First-principles data

## wurtzite GaN (P63mc), vacancy of Ga next to a vacancy of N, net spin 1 μB at charge -1 and 0 μB at charge -2
hybrid DFT (HSE06) results
ΔQ in the one-dimensional configuration coordinate diagram (-1/-2): 1.71 amu^½ Å
largest atomic displacement between the -1 and -2 charge states: 0.11 Å

## amorphous Ta2O5 with 4.7 OH per nm², reaction OH* + BuPO3H2 → O2P(OH)Bu* + H2O (BuPO3H2 = butylphosphonic acid), 1.27 nm² cell, gas at 10 Pa
transition-state theory on optB88-vdW//r2SCAN+rVV10 results
remark: not checked against measurements; one patch of a glass that a learned potential made; the slab has a lower form; with estimated vibrations
Arrhenius-form activation energy for release of the gaseous product from the surface at 250 °C: 1.15 eV
base-10 logarithm of the product desorption rate constant in s⁻¹ at 250 °C: 5.2

## Sc in place of Al paired with a vacancy of N at the 180° domain wall on (11-20) in wurtzite AlN, the armchair inversion boundary, charge +1, defect at (0.333, 0.667, 0) and (-0.333, 0.333, 0) of the non-polar parent's cell, one defect per 107 Å² of wall
LDA on r2SCAN+rVV10 geometries results
remark: not checked against measurements; uncorrected for its images' field, which can attract the wall
E$_b$ to the domain wall (positive if attractive): 0.309 eV
unsigned energy difference of the defect between the two domains: 0.000 eV

## a-In-Ga-O (cation ratio In:Ga = 3:1), O atom (bonded to 2 In and 1 Ga; 3.93 Å from the defect) at interstitial H (charge -1; as H on metal; nearest metals In at 1.8 Å, In at 2.1 Å, In at 3.1 Å, In at 3.5 Å and In at 3.7 Å)
DFT (r2SCAN) results
remark: not checked against measurements; a learned potential made the glass; usually not the lowest form at this charge; without the cell's charged background, about 0.2 eV higher per unit of positive charge; with the core hole its sign may differ
O 1s binding energy shift without final-state effects, relative to the O average in the defect-free film: -0.14 eV
change in the atom's initial-state O 1s binding energy on introducing the defect: -0.09 eV

## SiF$_4$ on the Ru/Si-terminated CsCl-type RuSi(110) surface
rev-vdW-DF2 results
internal F-Si bond length of the adsorbate: 1.57 Å

## gaseous Rh(allyl)(CO), name: (allyl)(carbonyl)rhodium
ωB97M-V//ωB97X-D3(BJ) results
cation relaxation energy (E$_{relaxed}$ − E$_{neutral}$ geometry): -0.26 eV
energy of the optimised anion relative to the vertically formed anion: -0.19 eV

## hydroxylated monoclinic HfO2(-111), with 2.3 terminal OH and 2.3 bridging OH per nm², band of the Mo-Cl stretch of Cl bonded to Mo (mixed with the skeletal bend at Hf bonded to seven O; 2 modes per cell) at the reacting site after the step O-H* + MoO2Cl2 → O-MoO2Cl* + HCl, 1.3 nm² cell
r2SCAN+rVV10 results
remark: such values missed their lab check in r2SCAN+rVV10; the product may have lower forms; less sure, as it couples to atoms that were held
harmonic frequency ω of the band's lowest-frequency mode: 406 cm⁻¹
harmonic wavenumber of the highest mode in the band: 420 cm⁻¹

## gas-phase dissociation TeEtF⁺ → TeEt + F⁺
ωB97M-V//ωB97X-D3(BJ) results
remark: not checked against measurements
dissociation energy D_0: 12.66 eV